B4PAsBiSb (Pm)
functional: revTPSS
calculated VBM–CBM gap: 0.18 eV

zircon-type praseodymium chromate(V), (110) facet, t_film = 5.1 Å
functional: r²SCAN
valence band maximum below the vacuum level: 5.00 eV

ScSe2, Y(Sc) defect in a sheet, substitution level 1/12
functional: SevenNet-l3i5 (machine-learned potential)
energy of substitution: -0.34 eV

Hf2ZrSe4Te2 (Cm)
functional: r²SCAN+D3(BJ)
heat of formation: -1.37 eV/atom

Mg3Ni5O8 (R-3m)
functional: PBEsol
remark: not the ground state; doubtful
highest spin moment of any atom: 1.559 μ_B

PbSnSSe (P2_1/m), (010) facet, t_film = 4.2 Å
functional: HSE06
calculated Eg^dir: 2.122 eV

LaAuAs (P6_3/mmc)
functional: PBEsol
elastic constant C33: 105.6 GPa
elastic constant C44: 44.60 GPa
ν_VRH: 0.304
longitudinal sound speed in the polycrystalline material: 3.888 km/s
isotropic aggregate VS: 2.063 km/s
Debye temperature from elastic constants: 241.1 K

Sn2Ge2STe3 (R3m)
functional: DD-PBE0
calculated largest energy gap near the Fermi level: 0.546 eV
calculated HOMO-LUMO gap: 0.546 eV